Compound  Case  Functional  Remark  Result
the reaction (CH3)2NNH2* → N(CH3)2* + NH2* on Rh(111) precovered with 3.0 CH2CHCH2 per nm²  1.01 nm² cell  r2SCAN+rVV10//rev-vdW-DF2  the same calculation in rev-vdW-DF2 missed its lab check on clean surfaces' barriers; the slab's lower magnetic state isn't used  ETS − EIS, with the adsorbed reactant as initial state 0.54 eV; ETS(covered) − ETS(clean), both relative to the gas phase 0.80 eV
the reaction Si3H8* → SiH3SiH2SiH2* + H* on Si-terminated IrSi(011) (axes b < a < c) precovered with 4.4 PF3 per nm²  1.57 nm² cell  r2SCAN+rVV10//rev-vdW-DF2  the same calculation in rev-vdW-DF2 missed its lab check on clean surfaces' barriers  ETS − EIS, with the adsorbed reactant as initial state 0.76 eV; reverse barrier referenced to the products adsorbed separately 1.95 eV; ETS − E(gas-phase reactant) 0.34 eV
the reaction MoO2(acac)2* → MoO(acac)2* + O* on Mo(321)  acac: acetylacetonate  RPBE//rev-vdW-DF2  the barrier may be far too high, as the path may not begin at the reactant's lowest pose  ETS − EIS, with the adsorbed reactant as initial state 0.52 eV; ETS − E(gas-phase reactant) -3.02 eV
the reaction Ru(tmm)(CO)3* → Ru(CO)3* + tmm* on Ru(0001) precovered with 7.5 CO per nm²  1.59 nm² cell, tmm: trimethylenemethane  rev-vdW-DF2  this method missed its lab check on clean surfaces' barriers; a lower path may have been missed; only an estimate, as no saddle converged  ETS − EIS, with the adsorbed reactant as initial state 1.19 eV; ETS − E(gas-phase reactant) -1.53 eV
Al(CH3)3(a) → Al(CH3)2(a) + CH3(a), RuAl(110), Al/Ru termination  -  optB88-vdW//rev-vdW-DF2  the same calculation in rev-vdW-DF2 missed its lab check; further bonds break past the saddle  ETS − EIS, with the adsorbed reactant as initial state 0.11 eV; ETS − E(gas-phase reactant) -1.66 eV
AlH(N(CH3)3)* decomposition to AlH* and N(CH3)3* on the aluminum-terminated (100) surface of NiAl  -  RPBE//rev-vdW-DF2  only an estimate, as no saddle converged  ETS − EIS, with the adsorbed reactant as initial state 0.83 eV
splitting of surface-bound CH3CH(CH3)OH into surface-bound CH3CH(CH3)O and H on the iridium (111) surface already carrying 1.9 ethylcyclopentadienyl ligands per square nanometer  1.61 nm² surface supercell  optB88-vdW//rev-vdW-DF2  the same calculation in rev-vdW-DF2 missed its lab check on clean surfaces' barriers  ETS − EIS, with the adsorbed reactant as initial state 0.56 eV
F transfer from adsorbed SiF3CH3 to the Ni/Si-terminated NiSi(010) surface (unit cell with b < a < c) to give SiF2CH3* and F*  -  r2SCAN+rVV10//rev-vdW-DF2  the same calculation in rev-vdW-DF2 missed its lab check  ETS − EIS, with the adsorbed reactant as initial state 0.73 eV; ETS − E(gas-phase reactant) 0.39 eV
reaction Al(CH3CH(CH2)CH3)(acac)* → Al(CH3CH(CH2)CH3)* + acac* on Al-terminated Ni2Al3(10-11)  acac: acetylacetonate  r2SCAN+rVV10//rev-vdW-DF2  the same calculation in rev-vdW-DF2 missed its lab check  ETS − EIS, with the adsorbed reactant as initial state 1.54 eV
the reaction cyclo[CCH2CHCHCH]* → cyclo[CCHCHCHCH]* + H* on Hf/N-terminated HfN(100)  -  r2SCAN+rVV10//rev-vdW-DF2  the same calculation in rev-vdW-DF2 missed its lab check  ETS − EIS, with the adsorbed reactant as initial state 0.79 eV
SiH2Cl2* → SiH2Cl* + Cl* on Si-terminated C54-TiSi2(111) with 5.9 I/nm² preadsorbed  1.36 nm² surface supercell  optB88-vdW//rev-vdW-DF2  the same calculation in rev-vdW-DF2 missed its lab check on clean surfaces' barriers; the surface itself rearranges; the layer rearranges into a lower form than its reference; the layer has a lower arrangement that the search missed; counts from the reactant's rearranged layer; the saddle is mainly another motion than the bond's breaking  ETS − EIS, with the adsorbed reactant as initial state 1.43 eV
the reaction CoH(PF3)4* → Co(PF3)4* + H* on Si-terminated CoSi2(111) precovered with 5.4 Cl per nm²  1.49 nm² cell  optB88-vdW//rev-vdW-DF2  the same calculation in rev-vdW-DF2 missed its lab check on clean surfaces' barriers; only an estimate, as no saddle converged  ETS − EIS, with the adsorbed reactant as initial state 0.55 eV; ETS − E(gas-phase reactant) -0.47 eV; ETS(covered) − ETS(clean), both relative to the gas phase -0.60 eV
the reaction CH3Cl* → CH3* + Cl* on Mo/Si-terminated tetragonal MoSi2(110)  -  rev-vdW-DF2  this method missed its lab check  ETS − EIS, with the adsorbed reactant as initial state 0.79 eV; ETS − E(gas-phase reactant) 0.05 eV
reaction Ti(N(CH3)2)2Cl2* → Ti(N(CH3)2)Cl2* + N(CH3)2* on Al-terminated γ-TiAl(110) precovered with 17.5 Al per nm²  1.37 nm² surface supercell  RPBE//rev-vdW-DF2  the reactant is unbound in this method, so this means little  ETS − EIS, with the adsorbed reactant as initial state 0.25 eV
loss of CH3* from Al(CH3)* to leave Al* on the Pt(111) facet  -  RPBE//rev-vdW-DF2  a much lower path may exist  ETS − EIS, with the adsorbed reactant as initial state 1.48 eV
surface step CH2C(CH)N* → CH2CN* + CH* on aluminum/copper-terminated η2-CuAl(001), cell axes b < c < a  -  RPBE//rev-vdW-DF2  the surface itself rearranges  ETS − EIS, with the adsorbed reactant as initial state 1.40 eV
the reaction Ta(NH2)Br5* → Ta(HBr)(NH)Br4* on N-terminated ε-TaN(10-11)  -  r2SCAN+rVV10//rev-vdW-DF2  the same calculation in rev-vdW-DF2 missed its lab check; only an estimate, as no saddle converged; the top lies below the separated reactants or products  ETS − EIS, with the adsorbed reactant as initial state 1.00 eV
the reaction CHC* → CH* + C* on Sc/Si-terminated ScSi(010) (axes c < a < b)  -  r2SCAN+rVV10//rev-vdW-DF2  the same calculation in rev-vdW-DF2 missed its lab check  ETS − EIS, with the adsorbed reactant as initial state 1.74 eV